Computed values

| crystal | symmetry | case | functional | remark | result |
|---|---|---|---|---|---|
| beta-Ga<sub>2</sub>O<sub>3</sub> | - | O–Ti defect pair (O<sub>i</sub>–Ti<sub>Ga</sub>), charge 0, spin 1/2, on the Ga site with 6 O at a mean 2.00 Å, about C1 symmetry, nucleus: O with 2 Ga at 1.88 to 1.94 Å, 1 Ti at 1.95 Å and 1 O at 1.97 Å, 1.97 Å from the atom with the most spin | HSE06 hybrid DFT | this charge is never the stable one | ¹⁷O hyperfine coupling (A<sub>xx</sub> + A<sub>yy</sub> + A<sub>zz</sub>)/3 -61.5 MHz; anisotropic part b of the ¹⁷O hyperfine interaction (A∥ = a<sub>iso</sub> + 2b) -54.9 MHz; ¹⁷O quadrupolar coupling constant C<sub>Q</sub> -2.27 MHz; asymmetry parameter η 0.66; net spin within the atom's Voronoi cell 0.309 electrons; s-projected spin magnetization within the atom's PAW sphere 0.009 electrons |
| amorphous InGaZnO<sub>4</sub> with a surface OH density of 6.9 nm⁻² | - | reaction O-H* + InEt3 → O-InEt2* + C2H6 (first ligand exchange), 1.16 nm² surface cell | r2SCAN+rVV10 | this method missed its lab check on barriers; one patch of a glass that a learned potential made | reaction barrier with respect to the adsorbed initial state 0.40 eV; barrier height measured from the separated reactants -1.17 eV; E(TS) − E(adsorbed products) 1.60 eV; overall barrier height including desorption, max(E<sub>j</sub> − E<sub>i</sub>) over all states i and later states j 0.40 eV |
| the reaction TiF4(g) + 3 SiH4(g) → TiSi2(s) + SiF4(g) + 6 H2(g) | - | - | ωB97M(2) with measured sublimation enthalpies and rev-vdW-DF2's formation energy of the solid | the same calculation in ωB97M-V missed its lab check | enthalpy of reaction at 298 K -2.28 eV |
| free-standing (001) slab of polar orthorhombic (Pca21) ZrO<sub>2</sub> with 6 cation layers | - | polar direction [001], 1×2 periodicity, 2 each of OH⁻/H⁺ adsorbed on the positive/negative surface, 2 Zr-site Ga and 1 V_O, all per 53 Å² cell, dopants in the film's center | LDA on r2SCAN+rVV10 geometries | not checked against measurements; the doped film is only metastable; includes a rearrangement of a face | solution energy per Ga from beta-Ga<sub>2</sub>O<sub>3</sub>, precipitating monoclinic ZrO<sub>2</sub> 0.831 eV per Ga |
| reaction Mo(C6H6)2* → Mo(cyclo[CCHCHCHCHCH])(C6H6)* + H* on Mo/N-terminated β-Mo2N(001) | - | - | harmonic transition-state theory on r2SCAN+rVV10//rev-vdW-DF2 | the same calculation in rev-vdW-DF2 missed its lab check on barriers; an adsorbate's ring lies on the surface, and has nearly left its metal | lg(k<sub>rev</sub>/s⁻¹) at 300 °C, site-normalised, unit coverages -18.3 |
| MoC | P-6m2 | Au diffusion via vacancies, Mo-site substitutional–vacancy pair, vacancy also on the Mo site | optB86b-vdW on r2SCAN geometries | not checked against measurements; activation energies built on it missed their lab check | in-plane migration barrier, (001) plane 3.62 eV; upper bound on the 3D migration barrier 4.03 eV; highest transition-state energy among the impurity hops, referenced to the ground-state impurity–vacancy complex 2.99 eV |
| ZnTe (F-43m) at a substitutional N doping level of 2.8×10²⁰ cm⁻³ (Te-site dopant fraction x = 1.56%) | - | periodically arranged neutral impurities, cell dimensions from r2SCAN+rVV10 for the undoped crystal, no spin-orbit interaction | r2SCAN meta-GGA | not checked against measurements | impurity potential seen by holes 0.14 eV from E<sub>V</sub> at a crystal momentum transfer of 0.45 Å⁻¹ (rms matrix element × V<sub>cell</sub>) 7 eV Å³ |
| α-PbO2-type TiO2 with 4 P for Ti and 1 Ti vacancy in 16 formula units | - | lowest-energy configuration found, zero stress | HSE06 on r2SCAN+rVV10 geometries | the same calculation in r2SCAN+rVV10 missed its lab check; the rutile cell can't hold a distortion that may lower it; the α-PbO2-type cell is partly reconstructed; these methods wrongly put other TiO2 phases below rutile; the α-PbO2-type cell's phonons weren't tested | relative energy (rutile = 0) -43.9 meV per formula unit |
| Al2O3 on Si(001) | - | O atom (bonded to 1 H at 0.98 Å and 2 Al at 1.86 to 1.93 Å; bonded to the added H; 2.3 Å into the amorphous Al2O3 from the interface) at an O vacancy with added 2 H (charge +2; 1.0 Å into the amorphous Al2O3 from the interface) in a stack | HSE06 ΔSCF | atoms' shifts narrowly missed their lab check; one small model of the interface; includes a wider rearrangement of the stack; the passivant doesn't stay bonded at the defect | defect-induced shift in the O 1s binding energy of the same atom 2.59 eV |
| In<sub>2</sub>O<sub>3</sub> | Ia-3 | C-type structure, [11-1] shear on the (011) plane, all other stress components zero | HSE06 on r2SCAN geometries | on a coarse k-mesh that may miss the band edges | band-gap energy at the highest point of the r2SCAN stress–strain curve 2.05 eV |
| 3C-SiC | F-43m | substitutional Zn on the Si site (Zn<sub>Si</sub>), 3C polytype, charge -1, spin 1/2, about C3v symmetry, nucleus: Si with 4 C at 1.84 to 1.90 Å, 4.93 Å from the atom with the most spin, mean of 3 alike | PBEsol on HSE06 geometries | - | net spin within the atom's Voronoi cell 0.010 electrons |
| ZrHfO<sub>4</sub> | Pc | Y–La defect pair (Y<sub>Hf</sub>–La<sub>Hf</sub>), ordered alloy, lowest-energy configuration for each charge state | HSE06 hybrid DFT | the pair may not be bound; its two charges lie on unlike sites or axes; not checked against measurements | Fermi level above E<sub>V</sub> at which the stable charge state changes between 0 and -2, for a hydrostatic volume change of -1.5% 1.211 eV; Fermi level above E<sub>V</sub> at which the stable charge state changes between 0 and -2, for a hydrostatic volume change of +1.5% 1.156 eV; Fermi level above E<sub>V</sub> at which the stable charge state changes between 0 and -2, with -2% biaxial strain in the (001) plane 1.231 eV; Fermi level above E<sub>V</sub> at which the stable charge state changes between 0 and -2, with +2% biaxial strain in the (001) plane 1.141 eV; (0/-2) charge transition level above the VBM at -1% strain under uniaxial stress along [100] 1.150 eV; (0/-2) charge transition level above the VBM at +1% strain under uniaxial stress along [100] 1.211 eV |
| the reaction CH2CC* → CH2* + C2* on Al-terminated Ni2Al3(10-11) | - | - | harmonic transition-state theory on rev-vdW-DF2 | this method missed its lab check on barriers | 200 °C forward rate constant, log10(k/s⁻¹) 0.4; 300 °C forward rate constant, log10(k/s⁻¹) 2.7; 400 °C forward rate constant, log10(k/s⁻¹) 4.3; lg(k<sub>rev</sub>/s⁻¹) at 300 °C, site-normalised, unit coverages 3.8 |
| reaction Ru(C2H5)Cp(CO)2* → RuCp(CO)2* + C2H5* on Ru(10-15) precovered with 4.1 C2H5 per nm² | - | 1.69 nm² surface supercell | harmonic transition-state theory on RPBE//rev-vdW-DF2 | may be too fast, as any rise to the separated fragments isn't counted; the reactant is unbound in this method, so this means little | 200 °C forward rate constant, log10(k/s⁻¹) 5.8; 300 °C forward rate constant, log10(k/s⁻¹) 7.2; 400 °C forward rate constant, log10(k/s⁻¹) 8.1 |
| pre-reaction complex of the gas-phase protolysis Ti(NH<sub>2</sub>)<sub>2</sub>Br<sub>2</sub> + NH<sub>3</sub> → Ti(NH<sub>2</sub>)<sub>3</sub>Br + HBr | - | spin singlet | ωB97X-D3(BJ) | - | entropy with respect to the infinitely separated reactants (298 K, 1 bar) -151.9 J/(mol K); overall charge on the first reactant's atoms by Hirshfeld (stockholder) partitioning -0.23 e |
| non-crystalline In–Ga–Zn oxide with [In]:[Ga]:[Zn] = 3:1:1 | - | In atom (bonded to 5 O; 3.04 Å from the defect) at interstitial H (charge +1; as a hydroxyl; nearest metals Zn at 2.3 Å, In at 2.6 Å, In at 2.6 Å, In at 2.6 Å and In at 3.0 Å) | r2SCAN meta-GGA | such values missed their lab check, which had only other elements; a learned potential made the glass; the structure isn't a minimum in HSE06; includes a lasting rearrangement of the glass | quadrupole coupling constant C_Q of ¹¹⁵In -217 MHz; electric field gradient asymmetry parameter 0.54 |
| zinc-blende GaAs | F-43m | Se on As's site next to a vacancy of Ga, charge 0, spin 1, about Cs symmetry | DD-PBE0 on HSE06 geometries | the ground state is unsure | total spin-up minus spin-down population of the As atoms 1.67 electrons; total spin-up minus spin-down population of the Ga atoms 0.31 electrons; total spin-up minus spin-down population of the Se atoms 0.02 electrons |
| interstitial O near the Al<sub>2</sub>O<sub>3</sub>/GaN(0001) interface | - | 0.0 Å into the GaN from interface 2, the N face, (000-1), of GaN against Al2O3, bonded to 3 Ga at charge +2, bonded to 3 Al at charge -2 | HSE06 hybrid DFT | one site in one model; includes a wider rearrangement of the stack; the defect moves or rebonds away from this site; not converged with the cell's size; its depth differs with its charge; this method missed its lab check | spacing of the (q/q−1) and (q+1/q) charge transition levels, U_eff = ε(q/q−1) − ε(q+1/q), at q = 0 1.47 eV |
| alpha-Al2O3 | R-3c | Zn on Al's site next to Zr on Al's site, charge -1, spin 1/2, about C1 symmetry, nucleus: O with 2 Al at 1.78 to 1.88 Å, 1 Zn at 1.95 Å and 1 Zr at 2.14 Å, 2.14 Å from the atom with the most spin | PBEsol on HSE06 geometries | - | ¹⁷O hyperfine coupling (A<sub>xx</sub> + A<sub>yy</sub> + A<sub>zz</sub>)/3 -11.5 MHz; anisotropic part b of the ¹⁷O hyperfine interaction (A∥ = a<sub>iso</sub> + 2b) -3.72 MHz; ¹⁷O quadrupolar coupling constant C<sub>Q</sub> 2.39 MHz; net spin within the atom's Voronoi cell 0.042 electrons |
| non-crystalline In–Ga–Zn oxide with [In]:[Ga]:[Zn] = 1:2:1 | - | O atom (neighbours Ga at 1.85 Å (which has 4 O), Ga at 1.95 Å (4 O), Ga at 1.97 Å (4 O); 2.09 Å from the defect) at an O vacancy (charge +2; the missing O was bonded to 2 Ga and 1 Zn; nearest metals Ga at 1.9 Å, Zn at 2.3 Å, Ga at 2.6 Å, Zn at 3.2 Å and Zn at 3.2 Å) | LAK on r2SCAN geometries | such values missed their lab check; a learned potential made the glass | ¹⁷O quadrupole coupling C_Q (eQV_zz/h) 6.03 MHz; electric field gradient asymmetry parameter 0.11 |
| hydrogen interstitial (H_i) in amorphous In-Ta oxide with In:Ta = 5:1 | - | averaged over sites, Fermi level at E<sub>C</sub>, chemical potential from ½H<sub>2</sub> | DD-PBE0 | a learned potential made the glass; not checked against measurements; single trapped electrons weren't searched, and may be lower in hybrids; some of its traps are shallow in r2SCAN, and may ionise in a larger cell | formation energy in charge state -1 0.14 eV |
| bond-breaking step CH<sub>3</sub>CH(CH<sub>3</sub>)OH* → CH<sub>3</sub>C(CH<sub>3</sub>)OH* + H* on fluorine-precovered molybdenum (110), 10.7 F nm⁻² | - | 1.12 nm² surface supercell | r2SCAN+rVV10//rev-vdW-DF2 | the same calculation in rev-vdW-DF2 missed its lab check on clean surfaces' barriers; the layer has a lower arrangement that the search missed; the barrier may be too high, as the path starts above the reactants' lowest state; the barrier may be too low, as DFT didn't follow the whole path; any barrier to entering the layer is left out | transition-state energy referenced to the vapour-phase reactant 0.08 eV |
| amorphous Ga-Zn mixed oxide with a molar Ga-to-Zn ratio of 2:1 | - | O atom (of those within 4 Å) whose 1s level changes most at an O vacancy holding one H (charge +1) | HSE06 on r2SCAN geometries | such values missed their lab check; a learned potential made the glass; some sites include a lasting rearrangement of the glass | size of the quadrupole coupling C_Q of ¹⁷O, mean over the 8 sites where it's bonded to 3 Ga 5.89 MHz; unsigned ¹⁷O QCC (C_Q), avg. of the 4 O(1 Ga, 2 Zn) sites 5.18 MHz |
| sublimation 1/2 Li2(hmds)2(C4H10O)2(s) → LiC10H28NOSi2(g) (C4H10O has SMILES CCOCC) | - | molecular crystal, space group P-4n2, Z = 2 in the primitive cell | rev-vdW-DF2 | this method missed its lab check on differences between like compounds | zero-point energy difference (gas − solid) -6.8 kJ mol⁻¹ |
| a 4-atom Co cluster on TiN(111), with a full layer of NH in the places of the next N | - | lowest form found, unreacted with the surface | RPBE | the same calculation in r2SCAN+rVV10 missed its lab check; the intact adatom is only metastable; rests on an intact structure that is metastable against reacting with the surface; an idealized termination | energy gain per atom on clustering of isolated adatoms (positive if clustering is favorable) 0.44 eV; energy to remove one atom from the cluster as an isolated adatom -0.27 eV |
| shorted capacitor of tetragonal (P4mm) PbTiO<sub>3</sub> (001) on SrO-ended SrRuO<sub>3</sub>(001) and under Pd(001) | - | 17 cation planes thick, ending in TiO2, cubic perovskite SrRuO3 and fcc Pd strained to fit the film, abrupt single-domain model, at the top electrode | spin-polarized r2SCAN+rVV10 on geometries relaxed without spin | the same calculation in r2SCAN+rVV10 missed its lab check; sensitive to spin; a band edge is near the Fermi level in r2SCAN+rVV10, so carriers may spill into the film; carriers spilled into the film in r2SCAN+rVV10, so barriers and fields reflect a pinned band edge, not the interface; includes any change in the interface's bonding | n-type SBH difference between polarization states (away from minus toward the electrode) 1.02 eV |
| gaseous AlMe2(hmds)⁻ | - | doublet, anion of: (bis(trimethylsilyl)amido)dimethylaluminium | ωB97X-D3(BJ) | the ion is at best metastable | Hirshfeld charge on Al 0.23 e; Hirshfeld charge on each CH3 ligand -0.33 e; Hirshfeld charge of the N(SiMe₃)₂ ligand -0.58 e; Hirshfeld spin population on the Al atom 0.62; Hirshfeld spin population of each methyl group bound to the central atom 0.09; Hirshfeld spin population on the bis(trimethylsilyl)amido ligand 0.21 |
| elementary step cyclo[C(CH<sub>2</sub>CH<sub>3</sub>)CH<sub>2</sub>CH<sub>2</sub>CH<sub>2</sub>CH<sub>2</sub>]* → cyclo[C(CH<sub>2</sub>CH<sub>3</sub>)CH<sub>2</sub>CH<sub>2</sub>CH<sub>2</sub>CH]* + H* on the Rh(100) surface | - | - | harmonic transition-state theory on RPBE//rev-vdW-DF2 | - | 200 °C forward rate constant, log10(k/s⁻¹) 12.6; 300 °C forward rate constant, log10(k/s⁻¹) 12.6; 400 °C forward rate constant, log10(k/s⁻¹) 12.7; lg(k<sub>rev</sub>/s⁻¹) at 300 °C, site-normalised, unit coverages 9.0 |
| 2×1-reconstructed Si(100) slab with both atoms of every dimer singly H-terminated | - | C atom (in C7H10Ru; bonded to H, 2 C and Ru; one of 4 alike) of the adsorbed product of the step Si-H* + Ru(EtCp)(dmpd) → Si-Ru(EtCp)* + Hdmpd (dmpd = 2,4-dimethylpentadienyl), at a coverage of 0.85/nm² | r2SCAN ΔSCF on r2SCAN+rVV10 geometries | not checked against measurements; the product may have lower forms | core-level C 1s binding-energy shift (relative to C bonded to H, 2 C and Ru in gaseous Ru(EtCp)(dmpd), C-C 1.43 Å, C-Ru 2.22 Å) -0.08 eV; initial-state part of the C 1s shift (relative to C bonded to H, 2 C and Ru in gaseous Ru(EtCp)(dmpd), C-C 1.43 Å, C-Ru 2.22 Å) 1.34 eV; final-state (screening) part of the C 1s shift (relative to C bonded to H, 2 C and Ru in gaseous Ru(EtCp)(dmpd), C-C 1.43 Å, C-Ru 2.22 Å) -1.42 eV |
| Ta<sub>4</sub>N<sub>3</sub> | I4/mmm | substitutional Pt on the N site (Pt<sub>N</sub>), B1-derived structure with ordered vacancies, energetically preferred inequivalent site | RPBE on r2SCAN geometries | not checked against measurements | Pt impurity formation energy, referenced to bulk Pt and N<sub>2</sub> 5.89 eV |
| the reaction Pt(CH3)(CO)2* → Pt(CH3)(CO)* + CO* on Pt(111) | - | - | rev-vdW-DF2 | this method puts whole depositions too far uphill; a ligand is bound by another atom than usual | reaction energy relative to isolated adsorbed species, without coadsorbate interactions -0.32 eV |
| InGaZnO<sub>4</sub> (R3m) with [Ge_Ga] = 4.9×10²⁰ cm⁻³ (4% of all Ga sites) | - | crystalline, Ga and Zn in distinct layers, ordered neutral dopants, lattice constants fixed at pristine r2SCAN values, SOC neglected | r2SCAN meta-GGA | not checked against measurements | rigid-band Fermi level above the CBM of the pristine host at the same electron density 0.788 eV; N(E<sub>F</sub>) of the undoped host with rigid bands filled to the same electron concentration 1.1e+21 per eV per cm³ |